CoB in No. 62, +1.6% biaxial (001) strain at constant perpendicular cell length; rev-vdW-DF2; average DOS within approximately ±0.2 eV of the Fermi level: 0.252 states/eV per atom; E_strained − E_unstrained: 8.002 meV per atom; ⟨σ∥⟩ (tension positive): 10.18 GPa
InB3P2Sb2 in No. 115; DFT-HSE06; theoretical lowest direct band-gap energy E_dir: 0.531 eV